First-principles data

We ran r²SCAN on the nickel germanide NiGe in P6/mmm and found that its real part of the dielectric constant at a wavelength of 633 nm is -7.7 and its imaginary part of the dielectric function at 633 nm is 16. When Sc3O3N in P21/m is calculated with r²SCAN, the m*_DOS (electrons) is 1.3 m_0, the electron effective density of states (Nc) at 300 K is 3.8e+19 cm⁻³, the spacing of the two lowest CBs is 0.76 eV, the hole effective mass is 1.5 m_0, the hole density-of-states effective mass is 3.2 m_0 and the VB effective density of states at 300 K is 1.4e+20 cm⁻³. When Ge7Si25 in P1 is calculated with r²SCAN, the volume per atom is 20.7 Å^3/atom. We ran r²SCAN on Sr2Ag4In3 intermetallic in Cmce and found that its hyperbolic spectral bandwidth Δ(ħω) is 0.00 eV and its mean imaginary dielectric constant ε₂ due to interband transitions at wavelengths of 800 to 2500 nm is 49.